DFT results

Cs3Ag2Cl3IBr (I-4m2); WC (remark: doubtful: it includes the strain energy of another functional's geometry); ΔE<sub>mix</sub> vs. I4/mmm Cs<sub>3</sub>Ag<sub>2</sub>Cl<sub>3</sub>Br<sub>2</sub> and I4/mmm Cs<sub>3</sub>Ag<sub>2</sub>Cl<sub>3</sub>I<sub>2</sub>: -0.382 meV per atom